Ba3Zn2Sn4 [C2/m] / PET-OMAD-S (machine-learned potential) / enthalpy of formation -0.56 eV atom⁻¹
Ti4TaRu5 [P4/mmm] / GAM (remark: doubtful: it includes the strain energy of another functional's geometry) / enthalpy of formation -0.63 eV atom⁻¹
wolframite-type ScTaO4 [P2/c] / r²SCAN / enthalpy of formation -3.51 eV atom⁻¹
monoclinic As1 Sb2 Se2 [C2/m, no. 12] / r²SCAN+D3(BJ) / enthalpy of formation -0.20 eV atom⁻¹